{"formula": "3R-NbS2", "xc": "r2SCAN+rVV10", "volume [Å³/atom]": 19.7}